* vapor-phase ligand metathesis of MoF₆ with SiH(CH₃)₃ giving MoHF₅ and SiF(CH₃)₃: r2SCAN-D4//ωB97X-D3(BJ) (remark: not checked against measurements) enthalpy change from reactants to products at 298 K -15.6 kJ mol⁻¹
* gas-phase reaction SiH3(NMe2) + H2O → SiH3(OH) + HNMe2: ωB97M(2)//PBE0-D3(BJ) (remark: not checked against measurements) reaction enthalpy change, ΔH_rxn (298 K) -34.2 kJ mol⁻¹
* gas-phase reaction Se(NEtMe)2 → Se(NHMe)(NEtMe) + C2H4: r2SCAN-D4//PBE0-D3(BJ) (remark: not checked against measurements) reaction enthalpy change, ΔH_rxn (298 K) 85.6 kJ mol⁻¹
* the gas-phase reaction SiCl3OCH(CH2N(CH3)2)(CH3) → SiCl3OC(CH2)(CH3) + HN(CH3)2: optB88-vdW//PBE0-D3(BJ) (remark: not checked against measurements) molar enthalpy of reaction at 298 K 75.8 kJ mol⁻¹
* gas-phase silylation reaction Pt(CH₃)₂(CO)₂ + SiH₄ → Pt(SiH₃)(CH₃)(CO)₂ + CH₄: r2SCAN-D4//ωB97X-D3(BJ) (remark: not checked against measurements) enthalpy change from reactants to products at 298 K -85.7 kJ mol⁻¹
* gas-phase reaction TaF5 → TaF4 + F: r2SCAN-D4//PBE0-D3(BJ) molar enthalpy of reaction at 298 K 585.2 kJ mol⁻¹
* vapor-phase ligand metathesis of Co(CH₂CHCH₂)(CO)₃ with AlH₃ giving CoH(CO)₃ and AlH₂(CH₂CHCH₂): CCSD(T)//ωB97X-D3(BJ) (remark: not checked against measurements; a large T1 diagnostic) enthalpy change from reactants to products at 298 K 84.0 kJ mol⁻¹
* the gas-phase ligand exchange RhCl(PF3)2 + AlI3 → RhI(PF3)2 + AlClI2: CCSD(T)//ωB97X-D3(BJ) (remark: not checked against measurements) enthalpy change from reactants to products at 298 K -46.5 kJ mol⁻¹
* gas-phase reaction cyclo[CH(CH3)CH2CH2CH2CH2CH2] → cyclo[CH2CH2CH2CH2CH2CH] + CH3: rev-vdW-DF2//PBE0-D3(BJ) molar enthalpy of reaction at 298 K 362.0 kJ mol⁻¹
* abstraction reaction TaI₅ + SiCl₃ → TaI₄ + SiCl₃I in the gas phase: CCSD(T)//ωB97X-D3(BJ) (remark: the same calculation in ωB97M-V missed its lab check on transition metals' reaction enthalpies; strong spin-orbit coupling is left out) enthalpy change from reactants to products at 298 K -120.5 kJ mol⁻¹
* gas-phase abstraction pathway from Al(CH₃)₃ + Cl to Al(CH₂)(CH₃)₂ + HCl: PBE0-D3(BJ)//ωB97X-D3(BJ) enthalpy change from reactants to products at 298 K -23.7 kJ mol⁻¹
* gas-phase oxidative addition of SiH₄ to NiCl₂ to form NiH(SiH₃)Cl₂: PBE0-D3(BJ)//ωB97X-D3(BJ) (remark: the same calculation in ωB97M-V missed its lab check on transition metals' reaction enthalpies; spin-contaminated; a species has a lower, rearranged form; a species is a high-lying singlet, not what would really form) enthalpy change from reactants to products at 298 K 152.3 kJ mol⁻¹
* the gas-phase reaction Ba(Me-amd)2 + H2O → Ba(OH)(Me-amd) + HMe-amd, Me-amd: N,N'-dimethylacetamidinato: ωB97M-V//PBE0-D3(BJ) (remark: not checked against measurements) reaction enthalpy change, ΔH_rxn (298 K) 11.6 kJ mol⁻¹, reaction Gibbs free energy at 298 K and 1 bar 1 kJ mol⁻¹, reaction Gibbs free energy at 500 K and 1 bar -8 kJ mol⁻¹, reaction Gibbs free energy at 700 K and 1 bar -18 kJ mol⁻¹
* gas-phase reaction SiMe3(OtBu) → SiMe3(OH) + Me2C=CH2: ωB97M(2)//PBE0-D3(BJ) (remark: not checked against measurements) reaction enthalpy change, ΔH_rxn (298 K) 58.8 kJ mol⁻¹
* the gas-phase reaction SiH3(NsBu2) + NH3 → SiH3(NH2) + HNsBu2: ωB97M-V//PBE0-D3(BJ) (remark: not checked against measurements) reaction enthalpy change, ΔH_rxn (298 K) -4.1 kJ mol⁻¹, reaction Gibbs free energy at 298 K and 1 bar -13 kJ mol⁻¹, reaction Gibbs free energy at 500 K and 1 bar -20 kJ mol⁻¹, reaction Gibbs free energy at 700 K and 1 bar -27 kJ mol⁻¹
* gas-phase reaction Ru(CH2CHCH2)2(cod) → Ru(cod) + CH2CHCH2CH2CHCH2, cod: 1,5-cyclooctadiene: PBE0-D3(BJ) (remark: not checked against measurements) molar enthalpy of reaction at 298 K 265.4 kJ mol⁻¹, entropy change of the reaction at 298 K and 1 bar 235 J/(mol K)